Computed values

Q: What does HISS give for Br2ClRb [P-1, No. 2]?
A: The calculated widest gap in the density of states around EF is 4.115 eV and the calculated HOMO-LUMO energy gap ΔEHL is 4.115 eV.

Task: estimate the hybrid DFT (HSE06) result for a neutral H interstitial in Cs2KZrOF5 [I4mm] (30-atom cell).
Answer: calculated widest gap in the density of states around EF 4.816 eV, calculated HOMO-LUMO energy gap ΔEHL 1.667 eV, total magnetization of the cell 1 Bohr magnetons and maximum spin magnetic moment on a single atom 0.667 Bohr magnetons

Task: estimate the DD-r²SCANH result for CaIn2O6Sn [R3, No. 146].
Answer: calculated widest gap in the density of states around EF 4.242 eV and calculated HOMO-LUMO energy gap ΔEHL 4.242 eV

Task: estimate the hybrid DFT (HSE06) result for a Pb_In center in InNbO4 [C2/m, No. 12] (1/6 substitution).
Answer: calculated widest gap in the density of states around EF 1.848 eV, calculated HOMO-LUMO energy gap ΔEHL 1.177 eV, total magnetization of the cell 1 Bohr magnetons and maximum spin magnetic moment on a single atom 0.200 Bohr magnetons